When tetragonal BeCdTe₂ (P4̄2c) is calculated with HSE06 hybrid DFT, the calculated least direct gap is 2.57 eV and the calculated band gap with spin-orbit coupling is 2.32 eV. When hexagonal CuSnTi (P6₃mc) is calculated with r2SCAN meta-GGA (remark: the magnetic order is undecided), the net moment is 0.00 μB per atom.